Computed values

SCAN+rVV10 run on In3GaN3Sb (No. 8) (remark: doubtful) finished: density of electronic states g(E) within roughly 0.4 eV on either side of the Fermi level = 0.179 states/eV per atom
PBEsol run on Al4N3As (No. 8) finished: density of electronic states g(E) within roughly 0.4 eV on either side of the Fermi level = 0.056 states/eV per atom, highest Γ-point phonon frequency of the simulation cell = 624.4 1/cm
HSE06 run on intermetallic Hf3NbAl2 (No. 12) finished: density of electronic states g(E) within roughly 0.4 eV on either side of the Fermi level = 0.605 states/eV per atom
vdW-DF3-opt1 run on ordered ZrSe0.5S0.5 (No. 74) finished: density of electronic states g(E) within roughly 0.4 eV on either side of the Fermi level = 0.622 states/eV per atom
SOGGA run on In3Ga3NPSb4 (No. 25) finished: density of electronic states g(E) within roughly 0.4 eV on either side of the Fermi level = 0.139 states/eV per atom
PBEsol+SOC run on iron cobalt boride (Fe2CoB2) (No. 10) finished: density of electronic states g(E) within roughly 0.4 eV on either side of the Fermi level = 0.921 states/eV per atom, largest atomic spin magnetic moment = 1.776 μB, maximum absolute m_orb over all atomic sites = 0.078 μB
HSE06 run on YScS2 (Cm) finished: density of electronic states g(E) within roughly 0.4 eV on either side of the Fermi level = 0.201 states/eV per atom, highest Γ-point phonon frequency of the simulation cell = 349.5 1/cm
r2SCAN+SOC run on Zr2PtSi2 (Immm) finished: density of electronic states g(E) within roughly 0.4 eV on either side of the Fermi level = 0.510 states/eV per atom
HSE06 run on Rh3Cu6InSn2 (C2/m), +4.5% shear strain between [010] and [100] finished: density of electronic states g(E) within roughly 0.4 eV on either side of the Fermi level = 0.321 states/eV per atom, E_strained − E_unstrained = 5.365 meV per atom, shear stress τ = 2.623 GPa
BEEF-vdW run on Hf2Te5Se (Pm) finished: density of electronic states g(E) within roughly 0.4 eV on either side of the Fermi level = 0.282 states/eV per atom, ΔH_mix relative to HfSe3 (P21/m) and HfTe3 (P21/m) = 7.251 meV per atom
LDA run on intermetallic Pt2Pd3Cu (No. 123) finished: density of electronic states g(E) within roughly 0.4 eV on either side of the Fermi level = 1.374 states/eV per atom
r2SCAN run on VCuAs (P4/nmm) finished: density of electronic states g(E) within roughly 0.4 eV on either side of the Fermi level = 0.565 states/eV per atom, highest Γ-point phonon frequency of the simulation cell = 335.6 1/cm
optB88-vdW run on Hf3STe4Se (No. 1) finished: density of electronic states g(E) within roughly 0.4 eV on either side of the Fermi level = 0.188 states/eV per atom
HSE06 run on intermetallic MnFeIn2 (No. 123) (remark: doubtful: it relaxed to a cell whose proportions differ from the given one's by over 8%) finished: density of electronic states g(E) within roughly 0.4 eV on either side of the Fermi level = 0.309 states/eV per atom, spin polarisation in the vicinity of the Fermi level = -8.23 %, highest Γ-point phonon frequency of the simulation cell = 216.6 1/cm, largest atomic spin magnetic moment = 4.270 μB
r2SCAN+rVV10 run on Ca10CuAg (I4/mmm) finished: density of electronic states g(E) within roughly 0.4 eV on either side of the Fermi level = 0.969 states/eV per atom
r2SCAN run on intermetallic YZr2Rh2Pt (No. 139) finished: density of electronic states g(E) within roughly 0.4 eV on either side of the Fermi level = 0.699 states/eV per atom, highest Γ-point phonon frequency of the simulation cell = 202.9 1/cm
BEEF-vdW run on La3GeSe2 (No. 12) finished: density of electronic states g(E) within roughly 0.4 eV on either side of the Fermi level = 0.457 states/eV per atom
rVV10 run on TiMo3Se2Te6 (No. 156), uniaxial strain ∥ [1-100]: +2%, transverse dimensions constant finished: density of electronic states g(E) within roughly 0.4 eV on either side of the Fermi level = 0.322 states/eV per atom, E_strained − E_unstrained = 3.376 meV per atom, tension-positive uniaxial stress = 2.102 GPa
LDA run on Y6Hg2AlIn3 (I4mm) finished: density of electronic states g(E) within roughly 0.4 eV on either side of the Fermi level = 0.692 states/eV per atom
PBEsol run on BaSr2NiS3O (No. 15) finished: density of electronic states g(E) within roughly 0.4 eV on either side of the Fermi level = 0.573 states/eV per atom, spin polarisation in the vicinity of the Fermi level = -48.77 %, highest Γ-point phonon frequency of the simulation cell = 411.9 1/cm, largest atomic spin magnetic moment = 0.985 μB
r2SCAN run on TiMo3S5Te3 (No. 156) finished: density of electronic states g(E) within roughly 0.4 eV on either side of the Fermi level = 0.250 states/eV per atom
PBEsol run on barium gold tin germanide (BaAuSnGe2) (No. 107) finished: density of electronic states g(E) within roughly 0.4 eV on either side of the Fermi level = 0.296 states/eV per atom, highest Γ-point phonon frequency of the simulation cell = 178.4 1/cm, ΔH_mix relative to BaAuSn3 (I4mm) and BaAuGe3 (I4mm) = 14.69 meV per atom
HSE03 run on tungsten vanadium carbide (WVC2) (No. 174) finished: density of electronic states g(E) within roughly 0.4 eV on either side of the Fermi level = 0.268 states/eV per atom
LDA run on niobium tungsten molybdenum selenide (NbWMo2Se8) (No. 25) finished: density of electronic states g(E) within roughly 0.4 eV on either side of the Fermi level = 0.343 states/eV per atom